According to r2SCAN+rVV10, a shorted capacitor of polar (Pca21) Hf0.5Zr0.5O2 (111) between Rh(111) electrodes (6 cation planes thick, ordered alloy, fcc Rh strained to fit the film, abrupt single-domain model, polarization counted from cubic fluorite, with 1/2 O added for each outermost cation at its top interface, polarized away from the top interface, at the interface that the polarization points toward) (remark: not checked against measurements) has a surface density of contacts between the film's O and the electrode's Rh of 6.6 per nm², a min. contact length (film O to electrode Rh) of 2.02 Å, an average O(film)–Rh(electrode) contact distance of 2.06 Å, a surface density of contacts between the film's Zr and the electrode's Rh of 17.7 per nm², a min. contact length (film Zr to electrode Rh) of 2.89 Å and an average Zr(film)–Rh(electrode) contact distance of 3.38 Å. At the TASK on r2SCAN geometries level, β-Ga2O3 (C2/m) with Pb on 4.17% of the Ga sites (1.6×10²¹ cm⁻³) (periodic array of neutral dopants, site beside 6 O, at the undoped r2SCAN lattice, site symmetry m, no spin-orbit coupling) (remark: not checked against measurements; another form is close in energy, and other methods may prefer it) shows a calculated mean energy of the minority-spin Pb s level in the gap (above the valence band edge) of 3.26 eV, a calculated bottom of the minority-spin Pb s level in the gap (above the valence band edge) of 3.02 eV, a calculated top of the minority-spin Pb s level in the gap (above the valence band edge) of 3.34 eV, a filling of the minority-spin Pb s level in the gap of 0.0 % and a share on Pb of the minority-spin Pb s level in the gap of 40 %. At the HSE06 hybrid DFT level, a Hf atom (bonded to 5 O at 1.98 to 2.25 Å; 2.0 Å from the defect's centre; 2.7 Å into the amorphous HfO2 from the SiO2/HfO2 interface nearest the channel's upper face) at an O vacancy (charge 0; 3.5 Å into the amorphous HfO2 from the SiO2/HfO2 interface nearest the channel's upper face) in a stack of HfO2/SiO2 on Si(001) (remark: one small model of the interface) shows a ground-state IAO charge of Hf of 1.22 e. According to HSE06 hybrid DFT, the copper interstitial in sapphire (aluminum oxide) (N↑ − N↓ equivalent to 1 μB at q = 0 and 0 μB at q = -1, higher-lying local minimum at q = 0) (remark: one charge is never the lowest (negative U)) has a configuration coordinate displacement ΔQ for the 0/-1 transition of 4.15 amu^½ Å and a max. atomic displacement, 0/-1 of 0.64 Å. According to r2SCAN+rVV10//rev-vdW-DF2, the reaction AlH3(N(CH3)3)* → AlH3* + N(CH3)3* on Al/Cu-terminated θ-CuAl2(101) (remark: the same calculation in rev-vdW-DF2 missed its lab check; the barrier may be far too high, as the path may not begin at the reactant's lowest pose; it probably has a faster way to split) has a transition-state energy relative to the gas-phase reactant of -0.60 eV. According to GGA-PBEsol, an ordered alloy with Mo on 1 of 16 W sites in W in Im-3m (neutral W15Mo cell of symmetry Pm-3m, in tension along [100], other stresses relaxed) has a tensile Cauchy stress σ at a strain of 1% of 4.01 GPa, a tensile Cauchy stress σ at a strain of 2.5% of 9.58 GPa, a tensile Cauchy stress σ at a strain of 5% of 18.1 GPa, a tensile Cauchy stress σ at a strain of 7.5% of 24.8 GPa, a tensile Cauchy stress σ at a strain of 10% of 28.6 GPa and a tensile Cauchy stress σ at a strain of 12.5% of 29.7 GPa. According to TASK on r2SCAN geometries, As-doped CdTe (F-43m, 9.0×10²⁰ cm⁻³, 6.25% of Te sites substituted) (non-SOC calculation, ordered array of charge-neutral dopants, undoped r2SCAN+rVV10 cell parameters) (remark: not checked against measurements) has a zone-folding-corrected Fermi velocity ratio vF(doped)/vF(undoped band) of 1, a spectral weight of the unfolded band at the Fermi surface of 79 %, an As contribution to the band at the Fermi level of 12 % and a projection of the pristine host band onto the atom the dopant replaces, at the Fermi surface of 5.2 %. At the HSE06 hybrid DFT level, a complex of gallium on the arsenic site and a substitutional boron impurity at the gallium site in zinc-blende gallium(III) arsenide (charge +1, spin 1/2, about Cs symmetry, nucleus: As with 4 Ga at 2.45 to 2.48 Å, 3.79 Å from the atom with the most spin, mean of 2 alike) (remark: probably depends on the cell's size) shows an eQV_zz/h at the ⁷⁵As nucleus of 31.7 MHz, a ηQ of 0.39, a ∫(ρ↑ − ρ↓) dV over the atom's Voronoi cell of 0.033 electrons, a Ns↑ − Ns↓ in the atom's PAW sphere of 0.002 electrons, a p-orbital spin population in the atom's PAW sphere of 0.017 electrons and a d-orbital spin population in the atom's PAW sphere of 0.001 electrons. According to r2SCAN meta-GGA, a complex of the oxygen interstitial and a substitutional scandium impurity at the silicon site in 4H-silicon carbide (4H polytype, charge -1, Cs symmetry, local vibrational mode: the highest of 3, an asymmetric C-O-Si stretch) has a harm. freq. of 1221 cm-1, a harmonic LVM frequency with the defect's ¹⁶O replaced by ¹⁸O of 1182 cm-1 and a harmonic vibrational frequency with carbon-13 substituted for carbon-12 at a neighbouring site 1.41 Å from the defect's oxygen atom of 1205 cm-1. At the finite-field PBEsol level, those unreacted O-H bonds that were held in place (2 per cell) around the step Ta-O-H* + HfCl4 → Ta-O-HfCl3* + HCl (earlier: TaCl5 binds at O-H and loses Cl as HCl, then H2O replaces the grafted group's Cl with OH, releasing HCl (four times)) on OH-terminated α-cristobalite SiO2(101) with 4.9 single Si-OH groups per nm² (cell area 1.6 nm²) (remark: not checked against measurements; each bond is taken as a local mode) shows a total stretching-mode intensity IIR before the reaction step (surface-normal field) of 4 km/mol. According to ωB97M-V/SMD//B3LYP-D4 with no outer waters, the neutral complex [MoO(C2H6O7P2)(OH)(H2O)2] in water (distorted octahedral, doublet, ligand bound by 2 phosphoryl O, protonated at alcohol O and phosphoryl O ×2; ligand, in any protonation state: 1-hydroxyethane-1,1-diphosphonate) has an ε_HOMO of -9.643 eV, a LUMO eigenvalue (state may have diffuse character) of -0.647 eV, a continuum solvation free energy ΔG_solv of -215.2 kJ/mol and a molecular dipole moment of 19.34 D. At the r2SCAN meta-GGA level, a complex of the hydrogen interstitial and a substitutional arsenic dopant in diamond (carbon) (M_tot = 0 μ_B at q = +2, M_tot = 1 μ_B at q = +1) (remark: the pair isn't bound at some charges; from an extrapolated curve; such barriers missed their lab check, and real ones can be far lower) shows a classical activation energy for electron capture at charge +2, from the CC diagram of 0.70 eV. According to DFT-LDA, tetragonal (P42/nmc) ZrO2 co-doped with 3.12 at.% Ba and 3.12 at.% Mo (cation basis) (no applied stress, one SQS realization with cell contents Zr30BaMoO64) (remark: not checked against measurements) has a shortest pseudocubic lattice parameter of 5.056 Å, an intermediate pseudocubic lattice constant of 5.074 Å and a longest pseudocubic axis of 5.142 Å. At the DD-PBE0 on HSE06 geometries level, a complex of the nitrogen interstitial and a substitutional tantalum impurity at the hafnium site in m-hafnia (charge -3, spin 1/2, about C1 symmetry, nucleus: Hf with 7 O at 2.03 to 2.60 Å and 1 N at 2.23 Å, 3.42 Å from the atom with the most spin) (remark: hardly checked against measurements for such a metal; the isotropic part lacks core polarization) shows an A_iso(¹⁷⁷Hf) of 95.2 MHz and a dipolar ¹⁷⁷Hf hyperfine coupling constant T (A∥ = a_iso + 2T) of -0.92 MHz. According to RPBE on rescaled rev-vdW-DF2 geometries, Ru(10-11) with one Ru atom 4.4 Å below the surface replaced by Pd (remark: the same calculation in rev-vdW-DF2 missed its lab check on pure metals) has a substitution energy of Pd for Ru relative to bulk Pd and bulk Ru of 0.54 eV. According to LAK with a full core hole on r2SCAN geometries, an O atom (neighbours Ga at 1.98 Å (which has 5 O), In at 2.11 Å (5 O), In at 2.20 Å (6 O), In at 2.32 Å (6 O)) in amorphous In-Ga-Zn-O (In:Ga:Zn = 2:1:1) (defect-free quenched configuration #8, spectral broadening 1 eV, measured ZnO peak used as the energy calibration standard) (remark: not checked against measurements; a learned potential made the glass) has an oxygen K-edge photoabsorption cross section at peak 1 of 2 of 1.10 Mb and an oxygen K-edge photoabsorption cross section at peak 2 of 2 of 0.80 Mb. At the r2SCAN+rVV10 level, an F atom (in F4W; bonded to W) of the adsorbed product of the step O-H* + O-WF5* → (O)2WF4* + HF (earlier: WF6 binds at O-H and loses F as HF) on amorphous InGaZnO4 with 6.9 OH groups/nm² (θ = 0.86 nm⁻²) (remark: one small patch, and a learned potential made the glass; the surface is metastable, as it has a lower form; the product may have lower forms) shows a length of the F–W bond of 1.85 Å and a z coordinate relative to the highest non-hydrogen atom of the slab without adsorbate of 1.9 Å. According to HSE06 on r2SCAN geometries, an O atom (bonded to 2 Ga and 1 Zn at 1.83 to 1.94 Å) (the lower in coupling of 2 such) in amorphous Ga-Zn mixed oxide with a molar Ga-to-Zn ratio of 2:1 (pristine structure from quench run 3) (remark: such values missed their lab check; a learned potential made the glass) has a ¹⁷O quadrupole coupling C_Q (eQV_zz/h) of 5.43 MHz. According to RPBE//rev-vdW-DF2, the reaction Al(N(CH3)2)3* → Al(N(CH3)2)2* + N(CH3)2* on Al/Sc-terminated Al3Sc(111) precovered with 2.0 acac per nm² (2.03 nm² cell, acac: acetylacetonate) has a transition-state energy relative to the gas-phase reactant of 1.17 eV and a transition-state destabilisation relative to the clean surface, both energies referenced to the gas (positive = less stable) of 0.93 eV. At the HSE06 on r2SCAN geometries level, a Ga atom (bonded to 6 O; 3.34 Å from the defect) at interstitial H (charge +1; as a hydroxyl; nearest metals Ga at 2.5 Å, In at 2.6 Å, In at 2.9 Å, Ga at 3.1 Å and Ga at 3.2 Å) in amorphous In-Ga mixed oxide with a molar In-to-Ga ratio of 1:1 (remark: such values missed their lab check; a learned potential made the glass) shows a quadrupole interaction constant C_Q of the ⁷¹Ga nucleus of -26.5 MHz. According to GGA-PBEsol, strontium fluoride in Fm-3m, no. 225 (fluorite phase, (001)[100] shear deformation with the remaining strain components free to relax) (remark: past the first instability in r2SCAN) has a τ_true(γ = 49%) of 8.97 GPa. According to optB88-vdW//rev-vdW-DF2, IrCl(CO)3 adsorbed on Al/Ir-terminated IrAl(110) precovered with 7.8 H per nm² (1.02 nm² cell) (remark: the same calculation in rev-vdW-DF2 missed its lab check on clean surfaces; a bond is so stretched that an adsorbate may be little more than its pieces; an adsorbed state may be short-lived; it may split as it lands) has an E_ads − E_ads(clean surface), positive if weaker of 0.03 eV. At the HSE06 hybrid DFT level, an N vacancy near the interface of SiO2 on GaN(1-100) (0.5 Å into the GaN from interface 1, at a site bonded to 3 Ga + 1 Si) (remark: one site in one model) shows a net spin magnetic moment in charge state +1 of 0.00 μB and a shortest Ga-Ga distance across the vacancy in charge state +1 of 2.64 Å. According to HSE06 on r2SCAN geometries, an O atom (bonded to 3 Ga; 3.05 Å from the defect) at an O vacancy holding one H (charge -1; as H on metal; the missing O was bonded to 1 In and 2 Ga; nearest metals Ga at 1.7 Å, In at 1.9 Å, Ga at 2.1 Å, Ga at 3.1 Å and Ga at 3.6 Å) in amorphous In-Ga oxide (In:Ga = 1:5) (remark: such values missed their lab check; a learned potential made the glass; metals trap two of the electrons, and in HSE06 such forms are almost never as stable as charge +1) has a ¹⁷O quadrupole coupling C_Q (eQV_zz/h) of 5.58 MHz. According to HSE06 hybrid DFT, C_i near the a-Al2O3/a-InGaZn4O7 interface (3.5 Å into the amorphous InGaZn4O7 from interface 2, bonded to 3 O at charge +4, bonded to 1 In + 2 O at charge +2) (remark: one site in one model; the glass itself may hold the carrier; includes a wider rearrangement of the stack; not converged with the cell's size; this method missed its lab check; includes rebonding) has a configuration coordinate displacement ΔQ for the +4/+2 transition of 15.6 amu^½ Å. At the GGA-PBEsol level, zirconium mononitride in Fm-3m, no. 225 (constant hydrostatic P = −2 GPa, tension ∥ [111], other σij relaxed, σ and ε referenced to the state under P alone) shows a tensile Cauchy stress σ at a strain of 15% of 46.5 GPa and a tensile Cauchy stress σ at a strain of 17.5% of 53.5 GPa. According to r2SCAN meta-GGA, an O atom (bonded to 2 In and 2 Zn; 2.47 Å from the defect) at interstitial H (charge -1; as H on metal; nearest metals Ga at 1.6 Å, Zn at 1.9 Å, Zn at 3.1 Å, In at 3.2 Å and In at 3.3 Å) in amorphous In-Ga-Zn oxide (In:Ga:Zn = 2:1:3) (remark: not checked against measurements; a learned potential made the glass; usually not the lowest form at this charge; includes a lasting rearrangement of the glass; without the cell's charged background, about 0.2 eV higher per unit of positive charge; with the core hole its sign may differ) has an initial-state contribution to the O 1s binding energy shift from the average over O atoms in the defect-free film of 0.18 eV and an initial-state chemical shift of the O 1s XPS binding energy from the same atom's defect-free value of -0.19 eV. At the GGA-PBEsol level, a periodic anatase TiO2/SnO2 (001) heterostructure (2/1 cation-layer repeat, stress σ = 0, SG I41/amd, ideal anatase axes, a ≤ b) (remark: the same calculation in PBEsol on the r2SCAN+rVV10 structure missed its lab check) shows a clamped-ion permittivity ε∞,a of 5.86, an ε^∞_bb of 5.86 and a cc component of the high-frequency dielectric tensor ε∞ of 5.46. According to ωB97M-V/SMD//B3LYP-D4, the aqueous cleavage of the Si-Si bond of SiH2(NH2)-SiH3 (a cluster model of silicon-rich nitride) by F⁻ (explicit solvation by 3 further H2O, 1 mol dm⁻³ etchant, by an associative mechanism) (remark: this method missed its lab check) has an Int3 adduct free energy vs. free reactants (25 °C) of 21.3 kJ/mol, a Gibbs energy of the fourth transition state relative to the separated reactants (Si-Si breaks, 25 °C) of 41.1 kJ/mol, a ΔG(INT4) vs. separated reactants, bond cleaved and new group bound to the center, 25 °C of 0.2 kJ/mol, a free energy of the fifth transition state (hydrogen transfer) with respect to the isolated reactants at 25 °C of 9.8 kJ/mol and a free energy of the product complex with respect to the isolated reactants at 25 °C of -82.1 kJ/mol. At the DD-RSH-CAM level, a substitutional lithium impurity at the antimony site in rhombohedral antimony(III) telluride in R-3m, no. 166 (remark: a further charge may be stable; this method missed its lab check) shows a highest stable defect charge state of 0.00 e and a lowest stable net charge of -2 e. According to HISS, a complex of a gallium monovacancy and a substitutional zirconium impurity at the gallium site in β-gallium(III) oxide (Ga sites with 4 O ligands, mean bond length 1.84 Å, and 4 O ligands, mean bond length 1.84 Å, net spin moment 1 μB when the charge is +1 and 2 μB when it is 0, metastable geometry at charge +1) (remark: it has rearranged away from the named sites; one charge is never the lowest (negative U); may be a broken-symmetry spin state; the host also self-traps holes; its two charges lie on unlike sites; such values missed their lab check) has an optical ionization energy (vertical) for hole detrapping from charge +1 of 2.46 eV. At the TASK on r2SCAN geometries level, P63mc AlN containing 3.0×10²¹ cm⁻³ of Te_N substitutional defects (6.25% of N sites) (regularly spaced neutral dopants, constrained to the pristine r2SCAN cell, no SO coupling) (remark: not checked against measurements; the structure may be peculiar to so small a cell; one dopant per cell can't show mixed charge states) shows a number of itinerant carriers in the host bands per dopant of 0.00.